DFT results

DFT-r2SCAN predicts that an O atom (bonded to 1 In, 1 Ga and 1 Zn; 2.74 Å from the defect) at an O vacancy (charge 0; the missing O was bonded to 1 In, 1 Ga and 2 Zn; nearest metals Ga at 1.6 Å, Zn at 1.9 Å, Zn at 2.5 Å, In at 2.5 Å and Ga at 3.5 Å) in InGaZnO<sub>4</sub> quenched into the amorphous state at 3 K ps⁻¹ (remark: not checked against measurements; a learned potential made the glass; with the core hole its sign may differ) has an O 1s binding energy shift in the initial-state approximation, relative to the O mean in the pristine film of -0.12 eV and an initial-state ΔBE(O 1s) vs. the same atom without the defect of 0.11 eV. HSE06 on r2SCAN geometries gives an excess Zn atom in non-crystalline AlN (E<sub>F</sub> = (E<sub>VBM</sub> + E<sub>CBM</sub>)/2) (remark: not checked against measurements; a learned potential made the glass; no lower charge was tried) a charge state with the lowest formation energy of 2 e. DFT-r2SCAN predicts that an In atom (bonded to 5 O; to 6 O without the defect; 2.96 Å from the defect) at an O vacancy holding two H (charge 0; as two H on metals; the missing O was bonded to 3 In and 1 Zn; nearest metals In at 2.0 Å, In at 2.5 Å, Zn at 2.5 Å, In at 2.7 Å and In at 2.8 Å) in amorphous phase of In-Ga-Zn-O with 5:1:3 cation stoichiometry (remark: not checked against measurements; a learned potential made the glass; includes a lasting rearrangement of the glass; with the core hole its sign may differ) has an In 1s binding energy shift in the initial-state approximation, relative to the In mean in the pristine film of 0.06 eV and an initial-state ΔBE(In 1s) vs. the same atom without the defect of 0.41 eV. scalar-relativistic ωB97M-V predicts that a two-atom system of uncharged Sc and Se in free space (b = 0 trajectory on the lowest electronic state found, as a function of relative translational energy) (remark: not checked against measurements) has an internuclear separation at closest approach for E = 1000 eV of 0.538 Å and an internuclear separation at closest approach for E = 3000 eV of 0.3726 Å.